Calculations on K2SeS (P63mc) with GGA-PBEsol yield a longitudinal wave velocity of the polycrystalline aggregate of 3.440 km s⁻¹, a S-wave velocity of the polycrystalline material of 1.970 km s⁻¹ and a θ$_{D}$ from elastic constants of 207.4 K.